Co₅Ni (space group P4/mmm) (using the Rh₅Ni cell parameters) was studied in DFT (PBEsol), where its net moment equals 1.60 μB per atom.

Ir₂PdSi₂ (space group P4/mbm) was studied in SevenNet-0 (machine-learned potential), where its lowest optical phonon at the zone centre (negative if imaginary) equals 37.85 cm⁻¹.